Simulation summary

formula	space group	case	functional	remark	result
SnGeS2	Pmc21	sheet, 4 layers	LDA	-	hole effective mass (harmonic mean over directions) 0.405 m_0
rhombohedral cesium dichloroiodate (CsICl2)	R-3m, #166	(11-20) slab, 6.0 Å slab	HSE06@PBE	-	computed energy band gap 3.43 eV
monoclinic ordered PdGe0.25Si0.75	Pm, #6	-	GGA-PBEsol	-	mean density of states in a window of roughly ±0.4 eV centred on EF 0.262 states/eV per atom
monoclinic Mo1 S3 Se1 W1	Cm, #8	2D form, 1 monolayer	r2SCAN+D3(BJ)	-	cleavage energy Ecl 0.46 J/m2
LiCdO2	R-3m	(11-20) surface, 9.6 Å film	MACE-MPA-0 (machine-learned potential)	-	surface energy σ 0.79 J/m2
Ta2W2GeSi7	Cm	As substituting for Ge, 1 in 4	r2SCAN+D3(BJ)-ATM	-	mean density of states in a window of roughly ±0.4 eV centred on EF 0.219 states/eV per atom
(1 0 0)-oriented tetragonal Au2 Ca2 Pb1 surface	P4/mbm, #127	7.9 Å slab	r²SCAN	doubtful	mean density of states in a window of roughly ±0.2 eV centred on EF 0.522 states/eV per atom
orthorhombic Ge2 Hf3 O16 Si1 Sn2	Pmm2, #25	-	GGA-PBEsol	-	volume 11.1 A^3/atom
monoclinic Ge2 Si2 Ta1 Ti1	C2, #5	-	GGA-PBEsol	-	volume 14.8 A^3/atom
monoclinic Al1 As3 Ga2	Cm, #8	neutral As vacancy defect (next to 1 Al and 3 Ga), 30-atom host supercell	HSE	-	largest local spin magnetic moment μ_spin 0.173 μ_B
Hf	-	(10-10) film, about 11 Å thick	GGA-PBEsol	-	E_vac − EF 3.51 eV
Na2ZrMoO6	R3	-	PBE0@PBE	-	computed energy band gap 4.53 eV